First-principles data

compound & symmetry & case & method & remark & result \\
\hline
anatase TiO2 & - & (100) film at 0% biaxial strain, space group I41/amd & HSE06 on r2SCAN+rVV10 geometries & not checked against measurements & calculated band gap 3.69 eV \\
AlF3 (amorphous) & - & reaction Al(CH3)* + F* + CH4(g) → Al(CH3)2* + HF(g) at a top Al atom (originally bonded to 5 F), 1.39 nm² surface cell & r2SCAN+rVV10 & not checked against measurements; a state may be metastable; one site of one small amorphous model & reaction energy of the ligand's uptake 3.05 eV \\
an N dangling bond (backed by three Ga) near the interface of HfO2 on GaN(0001) & - & 1.1 Å into the GaN from interface 2, the N face, (000-1), of GaN against HfO2, total charge 0, reaction: N• + H2 → N-H + H & RPBE + transition-state theory with a kT/h prefactor & one path at one site in one model; the released atom ends up bonded, not free; no saddle lies above both ends; not checked against measurements & log10 of the zero-point-corrected reverse rate per second (at 125 °C) 2.7; log10 of the zero-point-corrected reverse rate per second (at 400 °C) 7.1 \\
H interstitial in 2:2:1 (In:Ga:Zn) amorphous In-Ga-Zn oxide & - & Δμ = 0 relative to ½H2, EF = CBM, sample 7 with 168 atoms & DD-PBE0 & a learned potential made the glass; the activation energy is too high, to judge by measurements & lowest formation energy plus long-range migration barrier (charge +1) 0.74 eV \\
SiC (silicon carbide) & P63mc & polytype 4H, balanced biaxial tensile strain parallel to (11-20), thickness free to relax & r²SCAN & not checked against measurements & ideal biaxial strength (first peak of the true stress) 46.3 GPa; engineering biaxial strain at the peak stress 16 %; ratio of the ideal strength to the biaxial modulus 0.080 \\
ZnInGaO4 (indium gallium zinc oxide) & R3m & F(i) center, single-mode RTA at T = 300 K, ordered approximant, net defect charge -1 e, 1×10²⁶ defects/m³, e-ph scattering omitted & HSE06 (partly with r2SCAN force constants) + T-matrix and Boltzmann transport & the same calculation in r2SCAN missed its lab check on dopants that give free carriers; the defect's scattering is probably a little low; the real, disordered material conducts heat much less well & phonon frequency (below which 50% of the heat is carried) 1.5 THz; phonon mean free path (below which 50% of the heat is carried) 220 nm \\
CoSi (cobalt monosilicide) & P213 & freestanding 0.62 nm (110) film, slab of 12 atomic layers with two silicon-terminated surfaces, each cleaved 0.58 Å above the subsurface Co/Si layer & r²SCAN & magnetic here, unlike the bulk, perhaps spuriously & relaxed interlayer spacing (layers 1 and 2 from the top) 0.568 Å; relaxed interlayer spacing (layers 2 and 3 from the top) 0.590 Å; relaxed interlayer spacing (layers 3 and 4 from the top) 0.209 Å \\
vapor-phase conversion of BCl3 and CH3 into BCl2 and CH3Cl by an abstraction mechanism & - & - & ωB97X-D3(BJ) & - & B-Cl distance (reacting bond in the first reactant) 1.74 Å; B-Cl Mayer bond order (reacting bond in the first reactant) 1.33; Hirshfeld charge on the B in the first reactant 0.16 e \\
MgO (magnesium oxide) & - & Cl(O) center & DD-RSH-CAM & - & distance from the Cl atom to its nearest neighbour, Mg (charge +1) 2.32 Å; displacement of the Cl atom from the lattice site (charge +1) 0.00 Å \\
adlayer of IrCp on Ir(211) & - & surface cell area 1.82 nm² & optB88-vdW//rev-vdW-DF2 & not checked against measurements; a forced packing, past saturation & mean formation energy per adsorbate (4.9 per nm², against Ir(s), CH4(g) and H2(g)) 5.28 eV \\
Bi-substituted 4H-SiC (P63mc, dopant concentration 7.6×10²⁰ cm⁻³, 1.56% of Si positions) & - & ordered array of neutral impurities on quasi-cubic (k) sites, 4 nearest-neighbor C, pure host's r2SCAN lattice, local symmetry 3m, spin-orbit coupling neglected & HSE06 on r2SCAN geometries & not checked against measurements; another form is close in energy, and other methods may prefer it & calculated mean energy of the majority-spin impurity band in the gap (above the valence band edge) 2.80 eV; calculated bottom of the majority-spin impurity band in the gap (above the valence band edge) 2.36 eV; calculated top of the majority-spin impurity band in the gap (above the valence band edge) 2.87 eV; filling of the majority-spin impurity band in the gap 99 %; share on Bi of the majority-spin impurity band in the gap 32 %; share on Bi's neighbors of the majority-spin impurity band in the gap 38 % \\
β2(2×4) reconstruction of otherwise bare GaAs(001) & - & reaction Cl* + H* → HCl(g) (recombinative desorption) at a threefold atom at the trench's edge and the dimer atom that it bears (Ga-Cl and As-H), 2.55 nm² surface cell & transition-state theory on HSE06-D3(BJ)//r2SCAN+rVV10 & r2SCAN+rVV10 missed its lab check on barriers; the products lie above the transition state & log10 of the rate constant of crossing the barrier in s⁻¹ (400 °C) 3.6; log10 of the rate constant of crossing the barrier in s⁻¹ (550 °C) 5.3; log10 of the rate constant of crossing the barrier in s⁻¹ (700 °C) 6.5 \\
gas-phase EI fragmentation pathway CFCl2Br + e⁻ → CFCl2 + Br⁺ + 2e⁻ & - & - & B2GP-PLYP-D3(BJ)//ωB97X-D3(BJ) & this method's mean absolute error is over its lab check's limit & thermochemical threshold energy at 0 K 14.11 eV \\
gas-phase dissociative ionization e⁻ + CaMe → Ca⁺ + CH3 + 2 e⁻ & - & - & PBE0-D3(BJ)//ωB97X-D3(BJ) & not checked against measurements & thermochemical threshold energy at 0 K 7.61 eV \\
N vacancy near the interface of Si3N4 deposited on the polar faces of GaN & - & a-Si3N4/GaN(000-1) N-face, interface 2, 5.3 Å into the a-Si3N4, site bonded to 3 Si & HSE & one site in one model; includes a wider rearrangement of the stack; the defect moves or rebonds away from this site; this method missed its lab check & effective correlation energy U (charge +1) 1.00 eV; effective correlation energy U (charge 0) 0.46 eV \\
amorphous Si3N4 with 4.3 NH2 and 4.3 NH per nm² & - & TaCl5 adsorbed, 1.16 nm² cell & transition-state theory on optB88-vdW//r2SCAN+rVV10 & not checked against measurements; includes a surface proton's move; one patch of a glass that a learned potential made; the slab has a lower form & Arrhenius activation energy of molecular desorption (250 °C) 1.91 eV; log10 of the rate constant of molecular desorption in s⁻¹ (150 °C) -4.3; log10 of the rate constant of molecular desorption in s⁻¹ (250 °C) 0.0; log10 of the rate constant of molecular desorption in s⁻¹ (350 °C) 3.0; log10 of the rate constant of molecular desorption in s⁻¹ (450 °C) 5.1 \\
bare Mo(110) & - & MoCl5 adsorbed on a full inhibitor layer of butanal (bound by butanal → C4H7O* + ½ H2; 5.9 per nm²), 1.54 nm² cell & transition-state theory on r2SCAN+rVV10 & not checked against measurements; each molecule is taken to wait as the bound ion; it binds more strongly between the inhibitors; the adsorbed precursor is ionized, so this holds only at about one per cell; with estimated vibrations & Arrhenius activation energy of molecular desorption (400 °C) 1.54 eV; log10 of the prefactor of molecular desorption in s⁻¹ (400 °C) 16.8; log10 of the rate constant of molecular desorption in s⁻¹ (250 °C) 1.9; log10 of the rate constant of molecular desorption in s⁻¹ (400 °C) 5.3; log10 of the rate constant of molecular desorption in s⁻¹ (550 °C) 7.4 \\
surface vacancy in fcc Cu(111) & - & ideal bulk-truncated surface & GGA-PBEsol & the same calculation in r2SCAN missed its lab check on pure metals' adatoms & migration barrier 0.75 eV; activation energy of diffusion, formation plus migration 1.68 eV \\
HfZrO4 (HZO) & Pc & v(Zr)-W(Hf) complex, ferroelectric orthorhombic phase with alternating (001) planes of Hf and Zr, q = -2 & r²SCAN & - & Bader charge of O (one atom 0.9 Å from the defect's centre) -0.99 e; Bader charge of O (one atom 2.1 Å from the defect's centre) -1.23 e; Bader charge of O (one atom 2.2 Å from the defect's centre) -1.15 e; Bader charge of O (one atom 2.6 Å from the defect's centre) -1.27 e; Bader charge of O (one atom 2.7 Å from the defect's centre) -1.26 e; Bader charge of O (one atom 2.9 Å from the defect's centre) -1.26 e \\
sinoite (disilicon dinitride oxide) & - & N(O) center, charge -1, Cs symmetry, local vibrational mode: the 2nd highest of 2, in a phonon gap & r²SCAN & its lab check passed, but had no case like this; may lie within the host's longitudinal optical band & isotope shift of the harmonic wavenumber (¹⁵N in place of ¹⁴N at the defect's N) -3.8 cm-1 \\
monoclinic hafnium oxide & P21/c & Cr(Hf) center, M_tot = 2 μ_B at q = 0, M_tot = 3 μ_B at q = -1 & r2SCAN + one-dimensional multiphonon theory with HSE06 coupling & the host also self-traps holes; from an extrapolated curve; other routes probably dominate; such values missed their lab check badly, and real capture can be far faster & direct multiphonon capture cross-section at 300 K (hole capture at charge -1) 3.7e-15 cm² \\
gaseous Si(GeH3)(NMe2)3 & - & - & PBE0-D3(BJ) & - & Si-Ge distance (centre to ligand) 2.390 Å; Si-N distance (centre to ligand) 1.717 Å; intrinsic atomic orbital charge on the central Si 1.21 e; Bader charge on the central Si 2.71 e \\
alpha-quartz silica & P3221 & Mg(Si)-C(Si) complex, charge -2, C1 symmetry, local vibrational mode: the 4th highest of 4, in a phonon gap & r²SCAN & may lie within the host's longitudinal optical band & share of the mode's kinetic energy (on the defect's C) 0.47; share of the mode's kinetic energy (on an O 1.44 Å from the defect's C) 0.20; share of the mode's kinetic energy (on an O 1.45 Å from the defect's C) 0.06; share of the mode's kinetic energy (on an O 1.27 Å from the defect's C) 0.05; share of the mode's kinetic energy (on an O 1.46 Å from the defect's C) 0.04; angle of the motion from the c axis (for the defect's C) 51 degrees \\
elementary step Ta(NH3)F2* → Ta(NH3)F* + F* on the N-terminated (10-11) surface of ε-phase TaN & - & - & harmonic transition-state theory on r2SCAN+rVV10//rev-vdW-DF2 & the same calculation in rev-vdW-DF2 missed its lab check on barriers & log10 of the forward rate constant in s⁻¹ (200 °C) 2.9; log10 of the forward rate constant in s⁻¹ (300 °C) 4.7; log10 of the forward rate constant in s⁻¹ (400 °C) 6.0; log10 of the backward rate constant in s⁻¹ (300 °C, per site at unit coverages) 2.7 \\
amorphous In-Ga-Zn oxide (In:Ga:Zn = 1:3:6) & - & O atom (neighbours Ga at 1.85 Å (which has 4 O), Zn at 2.01 Å (4 O), Zn at 2.04 Å (3 O), Zn at 2.29 Å (4 O); 3.11 Å from the defect) at an O vacancy (charge 0; the missing O was bonded to 1 In and 2 Zn; nearest metals Zn at 1.6 Å, Zn at 1.7 Å, In at 1.9 Å, Zn at 3.0 Å and Zn at 3.0 Å), 1 eV broadening, energy scale calibrated to ZnO's measured peak & r2SCAN with half a core hole & not checked against measurements; a learned potential made the glass & peak cross-section of the O K-edge absorption (1st of 2 peaks) 1.26 Mb; peak cross-section of the O K-edge absorption (2nd of 2 peaks) 0.66 Mb \\
bare Ge(001)-(2×1) surface, biaxial strain +1.5% & - & reaction Si2H6(g) → Si2H5* + H* (dissociative adsorption) at the two atoms of one dimer (bare Ge and bare Ge), 2.64 nm² surface cell & r2SCAN+rVV10 & - & length of the new Si-Ge bond in the product 2.38 Å; length of the new H-Ge bond in the product 1.54 Å \\
reaction Ge(O)H2(g) + e⁻ → Ge(O)H⁻(g) + H(g) & - & - & ωB97M-V//ωB97X-D3(BJ) & not checked against measurements & thermochemical threshold energy at 0 K 0.68 eV \\
a-In–Ga–Zn–O with cation ratio In:Ga:Zn = 4:2:3 & - & O atom (bonded to 1 In and 2 Ga; 3.44 Å from the defect) at interstitial H (charge -1; as a hydroxyl; nearest metals Zn at 2.5 Å, In at 2.7 Å, In at 2.7 Å, In at 2.9 Å and Ga at 3.1 Å) & LAK on r2SCAN geometries & such values missed their lab check; a learned potential made the glass; it may ionize in a larger cell; metals trap two of the electrons, and in HSE06 such forms are almost never as stable as charge +1 & quadrupole coupling C_Q of ¹⁷O 4.73 MHz \\
Ni2Si (dinickel silicide) & Pnma & interstitial C (C(i)) diffusion & r²SCAN & not checked against measurements & migration barrier for diffusion along [010] (without zero-point energy) 0.90 eV; migration barrier for diffusion along [010] (with zero-point energy) 0.86 eV \\
gas-phase reaction MoO(NH2)4 → MoO(NH2)3 + NH2 & - & - & a collision-limit estimate on PBE0-D3(BJ) & not checked against measurements & log10 of an upper bound on the high-pressure rate constant in s⁻¹ (200 °C) -2.5; log10 of an upper bound on the high-pressure rate constant in s⁻¹ (300 °C) 1.3; log10 of an upper bound on the high-pressure rate constant in s⁻¹ (400 °C) 4.0 \\
amorphous In-Ga-Zn oxide (In:Ga:Zn = 1:1:4) & - & O atom (bonded to 1 In, 1 Ga and 1 Zn; 3.33 Å from the defect) at interstitial H (charge +1; as a hydroxyl; nearest metals Ga at 2.5 Å, Zn at 2.5 Å, Zn at 2.6 Å, Zn at 2.7 Å and In at 2.8 Å) & LAK on r2SCAN geometries & such values missed their lab check; a learned potential made the glass & quadrupole coupling C_Q of ¹⁷O 4.53 MHz \\
Ge (Fd-3m) with Bi on 1.56% of the Ge sites (6.8×10²⁰ cm⁻³) & - & periodic array of neutral dopants, at the undoped r2SCAN lattice, no spin-orbit coupling, conduction band edge taken at L & LAK on r2SCAN geometries & not checked against measurements & shift of the valence band edge on doping (aligned at the host's cores) -0.032 eV; spectral weight kept by the valence band edge 99 %; share of the valence band edge on Bi 2.3 %; shift of the conduction band edge on doping (aligned at the host's cores) -0.082 eV; spectral weight kept by the conduction band edge 95 %; share of the conduction band edge on Bi 2.8 % \\